Calculated properties

[PBEsol ΔSCF on r2SCAN+rVV10 geometries] clean Mo(110), surface Mo atom (bonded to 10 Mo, and to 2 Cl of the adsorbate; 0.1 Å above the adsorbate-free surface's top heavy atom) beside the adsorbed product of the step MoCl5 → MoCl4* + Cl*, adsorbed at a surface density of 0.89 × 10¹⁴ per cm² (remark: its lab check passed, but had no case like this; the product may have lower forms): Mo 3d5/2 core-electron binding energy (CEBE) from E_F on a scale anchored to one measured line = 227.75 eV, Mo 3d5/2 BE shift from the substrate signal = -0.15 eV